According to ωB97X-D3(BJ), the gas-phase reaction MoCl5 + Si(OOH)(OSiH3)3 → Mo(OOSi(OSiH3)3)Cl4 + HCl (second reactant: a molecular model of a hydroperoxide; surface modeled: silica) (remark: the new group bends back onto the metal, which a surface may not allow) has a length of the newly formed Mo–O bond in the first product of 1.87 Å, a Mo–O Mayer bond order in the first product (new bond) of 1.00 and a first product's Hirshfeld charge on molybdenum of 0.70 e.